trigonal Li₂AcRhH₈ (P3̄m1) / HSE06 / computed electronic band gap 2.90 eV